First-principles data

Q: What does DFT-PBEsol give for the band of the Sn-O stretch of OH bonded to Sn (the higher in wavenumber of 2 such; one mode per cell) at the reacting site before the step Sn-O-H* + HfCl4 → Sn-O-HfCl3* + HCl (earlier: SnCl4 binds at O-H and loses Cl as HCl, then H2O replaces the grafted group's Cl with OH, releasing HCl (three times)) on (101) surface of α-cristobalite SiO2 with 4.9 Q³ silanols/nm² (1.6 nm² cell) (remark: not checked against measurements)?
A: The infrared intensity (per cell, field normal to the surface) is 42 km/mol.